DFT results

GdRhIn2 (Cmcm, orthorhombic), (001)-oriented surface, In termination above GdRh by DFT-r2SCAN => local magnetic moment of the topmost Gd atoms 7.08 μ_B